Calculated properties

transition-state theory on r²SCAN+rVV10 gives tricarbonyl(trimethylenemethane)ruthenium adsorbed on a full inhibitor layer of octylphosphonic acid (bound by OctPO3H2 → PC8H18O3* + ½ H2; 5.7 per nm²), less one molecule per cell, on bare Ru(0001) (1.57 nm² cell, gas at 10 Pa) (remark: not checked against measurements; the reference layer relaxed to a lower form; with estimated vibrations) a log10 of the equilibrium fractional coverage by the intact molecule, ignoring reactions (250 °C) of -8.9.